Calculated properties

Q: What does HSE06 hybrid DFT give for pyrochlore Ti2Y2O7?
A: The magnetic moment is 0.00 μ_B/atom.

Task: estimate the r²SCAN+rVV10 result for triclinic PtSi3P2 (#1).
Answer: magnetic moment 0.00 μ_B/atom

Q: What does r²SCANh give for SrCaLaBiO6 (Pc)?
A: The magnetic moment is 0.00 μ_B/atom.

Task: estimate the r2SCAN meta-GGA result for GdTa4O12 (Pm) (remark: the magnetic order is undecided).
Answer: magnetic moment 0.47 μ_B/atom

Task: estimate the r2SCAN meta-GGA result for Ni3RuSi2 (Pmc21).
Answer: magnetic moment 0.00 μ_B/atom

Q: What does r2SCAN meta-GGA give for orthorhombic Ru5Sc2B4 (#55)?
A: The magnetic moment is 0.00 μ_B/atom.

Q: What does r²SCAN+rVV10 give for Y3Te2Se2 (C2/m)?
A: The magnetic moment is 0.00 μ_B/atom.

Task: estimate the r2SCAN meta-GGA result for monoclinic Nb2ThCaO8 (#5).
Answer: magnetic moment 0.00 μ_B/atom